When an H atom (neighbours Zn at 1.74 Å (which has 4 O), Zn at 1.78 Å (3 O); nearest O at 2.52 and 2.89 Å) at an O vacancy with one H 2.3 Å away (charge -1; as H on metal; the missing O was bonded to 1 In and 3 Zn; the metals nearest to the vacant site are In at 1.9 Å, Zn at 2.0 Å, Zn at 2.2 Å, Zn at 2.2 Å and In at 3.0 Å) in amorphous In-Zn oxide (In:Zn = 1:1) is calculated with r²SCAN (remark: such values missed their lab check, which had only other elements; a learned potential made the glass; it may ionize in a larger cell; metals trap two of the electrons, and in HSE06 such forms are almost never as stable as charge +1; the sign means little, as η is near 1), the quadrupole coupling C_Q of ²H is -0.033 MHz and the field-gradient asymmetry η is 0.89. We ran HSE06 on r2SCAN geometries on an O atom (bonded to 2 In and 2 Ga; 3.53 Å from the defect) at an O vacancy (charge 0; the missing O was bonded to 1 In and 3 Ga; nearest metals Ga at 1.4 Å, In at 2.0 Å, Ga at 2.3 Å, Ga at 2.6 Å and Ga at 3.5 Å) in amorphous In-Ga-Zn oxide (In:Ga:Zn = 1:2:1) (remark: such values missed their lab check; a learned potential made the glass; the sign means little, as η is near 1) and found that its quadrupole coupling C_Q of ¹⁷O is -1.95 MHz. We ran harmonic transition-state theory on RPBE//rev-vdW-DF2 on the reaction Ta((CH3)3CN)(N(CH3)2)(NH3)* → Ta((CH3)3CN)(N(CH3)2)(NH2)* + H* on N-terminated ε-TaN(10-11) and found that its log10 of the forward rate constant in s⁻¹ (200 °C) is 8.0, its log10 of the forward rate constant in s⁻¹ (300 °C) is 8.8, its log10 of the forward rate constant in s⁻¹ (400 °C) is 9.4 and its log10 of the backward rate constant in s⁻¹ (300 °C, per site at unit coverages) is -4.9. We ran PBEsol ΔSCF on r2SCAN geometries on Mg<sub>In</sub>-Si<sub>In</sub> in cubic InP (F-43m) (charge 0, atom: P with 1 Si at 2.27 Å, 1 Mg at 2.58 Å and 2 In at 2.60 Å, 2.3 Å from the defect) (remark: such values missed their lab check, which had only other elements; one k-point can split like atoms by about 0.3 eV) and found that its core-level P 2p binding-energy shift (relative to the perfect crystal) is 0.12 eV. When the dissociation of adsorbed CCO into adsorbed C2 and O on CHC-precovered Rh(211) (3.7 CHC per nm²) (supercell area of 1.07 nm²) is calculated with r2SCAN+rVV10//rev-vdW-DF2 (remark: not checked against measurements; the slab's lower magnetic state isn't used), the reaction energy (each species adsorbed separately) is 1.09 eV. When an ordered monolayer of the silanetriol C18H40O3Si (O-H* + R-Si(OH)3 → O-Si(OH)2R* + H2O, R = octadecyl) on hydroxyl-terminated monoclinic HfO<sub>2</sub>(-111) (2.3 terminal + 2.3 bridging OH per nm²) (surface density 2.29 molecules per nm², 1 in each cell) is calculated with r2SCAN+rVV10 on rev-vdW-DF2 geometries (remark: not checked against measurements; the silanes aren't cross-linked; protons moved, so the layer isn't quite the equation's product; includes a rearrangement of the surface), the reaction energy per molecule (from the uncoated surface and the gas, negative if favourable) is -3.16 eV. We ran HSE on Cl<sub>O</sub>-N<sub>O</sub> in beta-Ga<sub>2</sub>O<sub>3</sub> (C2/m) (charge +1, spin 1/2, on the O site with 3 Ga at a mean 1.91 Å and the O site with 3 Ga at a mean 1.87 Å, about C1 symmetry, nucleus: N with 3 Ga at 1.89 to 1.93 Å, part of the defect and with the most spin) and found that its principal ¹⁴N hyperfine value (smallest in size) is -7.32 MHz, its principal ¹⁴N hyperfine value (middle in size) is -7.50 MHz, its principal ¹⁴N hyperfine value (largest in size) is 117 MHz and its core-polarization part of the isotropic ¹⁴N hyperfine coupling is -42.1 MHz. When an O atom (neighbours Ga at 1.85 Å (which has 4 O), Ga at 1.88 Å (4 O), Zn at 1.97 Å (4 O); 2.4 Å from the defect) at interstitial H (charge -1; as H on metal; nearest metals Zn at 1.6 Å, Zn at 2.0 Å, Zn at 2.4 Å, Ga at 2.5 Å and Ga at 2.9 Å) in amorphous Ga-Zn oxide (Ga:Zn = 1:2) is calculated with LAK ΔSCF on r2SCAN geometries (remark: not checked against measurements; a learned potential made the glass; usually not the lowest form at this charge; includes a lasting rearrangement of the glass; without the cell's charged background, about 0.2 eV higher per unit of positive charge), the core-level O 1s binding-energy shift (relative to its element's mean in the defect-free film) is -0.16 eV.